First-principles data

acetic acid adsorbed on bare Si(111), with adatoms and rest atoms (2×2), coverage 0.65 per nm², intact / ωB97M-V//r2SCAN+rVV10 (remark: the same calculation in r2SCAN+rVV10 missed its lab check; at best metastable, as a reacted form is lower in r2SCAN+rVV10; a bond of the surface opens) / adsorption energy (negative if bound) -1.05 eV
TiN(111) with a full layer of F in place of the next N layer, with adsorbed NH2, coverage 1.08 per nm², intact / r2SCAN+rVV10 (remark: not checked against measurements; an idealized termination; a bond of the surface opens) / adsorption energy (negative if bound) -2.08 eV
Ge(100)-(2×1) with one OH and one H on each dimer (OH all on the same side of the row) and adsorbed SiHCl3, coverage 0.78 per nm², intact / rev-vdW-DF2//r2SCAN+rVV10 (remark: not checked against measurements; at best metastable, as a reacted form is lower in r2SCAN+rVV10) / adsorption energy (negative if bound) -0.45 eV
Al(CH3)3 adsorbed on Ru(0001) precovered with 3.1 Me-amd per nm², 1.59 nm² cell, Me-amd: N,N'-dimethylacetamidinate / r2SCAN+rVV10//rev-vdW-DF2 (remark: the same calculation in rev-vdW-DF2 missed its lab check on clean surfaces; a pose with a barely broken bond is lower; an adsorbed state may be short-lived; it may split as it lands) / adsorption energy E_ads (negative = bound) -0.57 eV
H2 on I-precovered Mo(321) (6.3 I/nm²), 1.11 nm² cell / RPBE//rev-vdW-DF2 (remark: the same calculation in rev-vdW-DF2 missed its lab check on clean surfaces; an adsorbed state may be short-lived) / adsorption energy E_ads (negative = bound) 0.01 eV
Rh(C2H4)2(acetylacetonate) adsorbed on the Rh(211) surface pre-covered by 5.6 CH3 species per nm², 1.78 nm² cell, acac: acetylacetonate / rev-vdW-DF2 (remark: this method missed its lab check on clean surfaces) / adsorption energy E_ads (negative = bound) -0.94 eV
H2 bound to hydroxylated bixbyite-phase Y2O3(111), areal density of bridging OH 3.1/nm², coverage 0.52 per nm², intact / r2SCAN+rVV10 (remark: not checked against measurements) / adsorption energy (negative if bound) -0.14 eV
SiH3(NMe2) adsorbed on a free monolayer of MoSe2, coverage 0.66 per nm², intact / RPBE-D3//r2SCAN+rVV10 (remark: not checked against measurements) / adsorption energy (negative if bound) -0.51 eV